With hybrid DFT (HSE06), we obtain for the Al_Hf-In_Hf associate in monoclinic HfO2 (charge -1, spin 1/2, about C1 symmetry, nucleus: Hf with 7 O at 2.04 to 2.25 Å, 6.69 Å from the atom with the most spin) (remark: this charge is never the stable one; the isotropic part lacks core polarization) a ¹⁷⁷Hf isotropic hyperfine parameter a_iso of 1.29 MHz and a ¹⁷⁷Hf dipolar HFC A_dip (A∥ = A_iso + 2A_dip) of 0.19 MHz.

With hybrid DFT (HSE06), we obtain for the W_Hf-O_i associate in ordered Hf0.5Zr0.5O2 (space group Pc) (polar orthorhombic phase, Hf and Zr in alternate (001) planes, charge -2, spin 1, about C1 symmetry, nucleus: Hf with 8 O at 2.07 to 2.35 Å, 3.5 Å from the atom with the most spin) (remark: hardly checked against measurements for such a metal; the isotropic part lacks core polarization) a ¹⁷⁷Hf isotropic hyperfine parameter a_iso of 9.94 MHz and a ¹⁷⁷Hf dipolar HFC A_dip (A∥ = A_iso + 2A_dip) of 0.49 MHz.